When (1-ethyl-1,4-cyclohexadiene)(ethylbenzene)ruthenium adsorbed on (101)-oriented α-cristobalite SiO2 with surface Si–H species at an areal density of 4.9 nm⁻² (lateral cell area: 1.63 nm²) is calculated with transition-state theory on HSE06-D3(BJ)//r²SCAN+rVV10 (remark: not checked against measurements), the Arrhenius activation energy of molecular desorption (250 °C) is 0.71 eV, the log10 of the rate constant of molecular desorption in s⁻¹ (150 °C) is 9.2, the log10 of the rate constant of molecular desorption in s⁻¹ (250 °C) is 10.8, the log10 of the rate constant of molecular desorption in s⁻¹ (350 °C) is 11.9 and the log10 of the rate constant of molecular desorption in s⁻¹ (450 °C) is 12.7.
When Mo(CO)6 adsorbed on a full inhibitor layer of trichloro(propyl)silane (bound by Si(nPr)Cl3 → SiC3H7Cl2* + Cl*; 1.7 per nm²), less one molecule per cell, on clean TiN(100) (10 Pa gas pressure, 1.78 nm² cell) is calculated with transition-state theory on optB88-vdW//r²SCAN+rVV10 (remark: not checked against measurements; its electronic state is in doubt; with estimated vibrations), the log10 of the equilibrium fractional coverage by the intact molecule, ignoring reactions (250 °C) is -1.8.
We ran transition-state theory on r²SCAN+rVV10 on the reaction N-H* + SiHCl3 → N-SiHCl2* + HCl on a-Si3N4 with an areal density of 4.3 per nm² for NH2 and 4.3 per nm² for NH (10 Pa gas pressure, 1.16 nm² cell) (remark: this method missed its lab check on sticking probabilities; a lower path may exist; an adduct forms first, over the path's highest saddle; its edge-sharing tetrahedra may be unusually reactive; one patch of a glass that a learned potential made; the slab has a lower form) and found that its log10 of the reaction probability per collision (250 °C) is -3.8.
We ran transition-state theory on optB88-vdW//r²SCAN+rVV10 on the reaction InMe3 → InMe2* + Me* (InMe3 = trimethylindium) at a full inhibitor layer of butanethiol (bound by BuSH → C4H9S* + ½ H2; 5.9 per nm²) on clean Mo(110) surface (10 Pa gas pressure, 1.54 nm² cell) (remark: not checked against measurements; from a constrained structure, not a true saddle; the inhibitors move aside, over an unknown barrier; the top may be a constrained point on the way into the layer; with estimated vibrations) and found that its Arrhenius activation energy of the reaction from the adsorbed state (250 °C) is 2.67 eV, its log10 of the rate constant of the reaction from the adsorbed state in s⁻¹ (250 °C) is -13.7, its log10 of the reverse rate constant in s⁻¹ (250 °C) is 7.9 and its log10 of the forward rate per site in s⁻¹, ignoring the reverse reaction (250 °C) is -21.6.
When the reaction O-H* + Y(MeCp)3 → O-Y(MeCp)2* + MeCpH (Y(MeCp)3 = tris(methylcyclopentadienyl)yttrium) at a full inhibitor layer of (dimethylamino)trimethylsilane (bound by SiMe3(NMe2) + H* → SiC3H9* + C2H7N; 2.5 per nm²), less one molecule per cell, on a-HfO2 slab with 6.7 surface OH per nm² (10 Pa gas pressure, 1.19 nm² cell) is calculated with transition-state theory on ωB97M-V//r²SCAN+rVV10 (remark: not checked against measurements; one patch of a glass that a learned potential made; with estimated vibrations), the Arrhenius activation energy of the reaction from the adsorbed state (250 °C) is 1.46 eV, the log10 of the rate constant of the reaction from the adsorbed state in s⁻¹ (250 °C) is -3.3, the log10 of the reverse rate constant in s⁻¹ (250 °C) is 5.9 and the log10 of the reaction probability per collision (250 °C) is -10.1.
When the reaction Zr(NMe2)4 → Zr(NMe2)3* + NMe2* (Zr(NMe2)4 = tetrakis(dimethylamido)zirconium) at a full inhibitor layer of aniline (bound by aniline → C6H6N* + ½ H2; 2.7 per nm²) on clean W(110) surface (10 Pa gas pressure, 1.48 nm² cell) is calculated with transition-state theory on optB88-vdW//r²SCAN+rVV10 (remark: not checked against measurements; an unconfirmed saddle; with estimated vibrations), the log10 of the rate constant of the reaction from the adsorbed state in s⁻¹ (250 °C) is -11.7.
We ran r²SCAN+rVV10 on the reaction imidazole → C3H3N2* + H* (by C-H scission) on clean Ru(0001) surface (lateral cell area: 1.01 nm²) and found that its C-H distance at the transition state (a bond that the reaction breaks) is 1.48 Å, its lower bound on the transition state's imaginary frequency is 797 cm-1 and its zero-point correction to the transition-state energy (relative to the separated reactants) is -0.15 eV.
We ran transition-state theory on rev-vdW-DF2//r²SCAN+rVV10 on trichloro(cyclopentadienyl)hafnium adsorbed on a full inhibitor layer of acetic acid (bound by AcOH → C2H3O2* + ½ H2; 6.7 per nm²) on bare Cu(111) (1.48 nm² cell, gas at 10 Pa) (remark: not checked against measurements; with estimated vibrations) and found that its log10 of the equilibrium fractional coverage by the intact molecule, ignoring reactions (250 °C) is -11.2.
When the reaction MoO2Cl2 → MoO2Cl* + Cl* at a full inhibitor layer of bis(dimethylamino)dimethylsilane (bound by SiMe2(NMe2)2 → SiC4H12N* + C2H6N*; 1.3 per nm²) on bare C54-phase TiSi2(001) (lateral cell area: 1.57 nm²) is calculated with r²SCAN+rVV10 (remark: not checked against measurements; the slab has a lower form), the reaction energy (from the separated reactants to the adsorbed products) is -5.65 eV.
When the reaction Ru(dmbd)(CO)3 → Ru(dmbd)(CO)2* + CO (Ru(dmbd)(CO)3 = tricarbonyl(2,3-dimethylbutadiene)ruthenium) on Si(100)-(2×1), with one NH2 and one H on each dimer, and every NH2 on the same side of the row (1.18 nm² cell, gas at 10 Pa) is calculated with transition-state theory on ωB97M-V//r²SCAN+rVV10 (remark: r2SCAN+rVV10 missed its lab check on sticking probabilities), the Arrhenius activation energy of the reaction from the adsorbed state (250 °C) is 1.58 eV, the log10 of the rate constant of the reaction from the adsorbed state in s⁻¹ (250 °C) is -2.1, the log10 of the reverse rate constant in s⁻¹ (250 °C) is 6.6 and the log10 of the reaction probability per collision (250 °C) is -14.6.
When tricarbonyl(trimethylenemethane)ruthenium adsorbed on H-terminated 4H-SiC(0001) (one H per surface Si atom) (10 Pa gas pressure, 0.98 nm² cell) is calculated with transition-state theory on r²SCAN+rVV10 (remark: not checked against measurements; on the hexagonally stacked one of this polytype's two terraces), the log10 of the equilibrium fractional coverage by the intact molecule, ignoring reactions (250 °C) is -10.4.
We ran rev-vdW-DF2//r²SCAN+rVV10 on MoCl5 adsorbed on a full inhibitor layer of trimethoxy(propyl)silane (bound by Si(nPr)(OMe)3 + H* → SiC5H13O2* + CH4O; 2.0 per nm²), less one molecule per cell, on amorphous WO3 with 4.1 × 10¹⁴ OH/cm² (model of W native oxide) (lateral cell area: 1.46 nm²) (remark: not checked against measurements; one patch of a glass that a learned potential made) and found that its molecular adsorption energy (negative if bound) is -0.85 eV.
We ran r²SCAN+rVV10 on the reaction MoOF3* + H2 → MoHOF2* + HF on N-MoOF3* on AlN(0001) (surface Al terminated by 75% NH2 and 25% NH3), formed by reaction of MoOF4 with N-H* and elimination of HF (lateral cell area: 1.00 nm²) (remark: the polar slab has an unscreened field; the precursor's own reaction is doubtful; the reference surface relaxed to a lower form) and found that its Bader charge of the reacting Mo atom at the transition state is 2.60 e and its Bader charge of the reacting F atom at the transition state is -0.75 e.
We ran transition-state theory on ωB97M-V//r²SCAN+rVV10 on the reaction HfCl4 → HfCl3* + Cl* at a full inhibitor layer of butanethiol (bound by BuSH + OH* → C4H9S* + H2O; 5.8 per nm²) on OH-terminated hexagonal La2O3(0001) at a coverage of 10.0 OH nm⁻² (10 Pa gas pressure, 1.20 nm² cell) (remark: not checked against measurements; an unconfirmed saddle; includes a rearrangement of the surface; other bonds change too; the inhibitors move aside, over an unknown barrier; the product can fall back, so it assumes a further step that takes 1 s; the slab has a lower form; the surface has many forms, and lower ones may exist; with estimated vibrations) and found that its log10 of the net rate per site in s⁻¹, ignoring competing reactions (150 °C) is -25.6, its log10 of the net rate per site in s⁻¹, ignoring competing reactions (250 °C) is -23.4 and its log10 of the net rate per site in s⁻¹, ignoring competing reactions (350 °C) is -21.9.
We ran transition-state theory on rev-vdW-DF2//r²SCAN+rVV10 on SiCl4 adsorbed on dimerized (100) face of Si0.5Ge0.5 (2×1 reconstruction, every dimer atom singly H-terminated) (10 Pa gas pressure, 1.22 nm² cell) (remark: not checked against measurements; one random arrangement of the alloy) and found that its log10 of the equilibrium fractional coverage by the intact molecule, ignoring reactions (250 °C) is -9.6.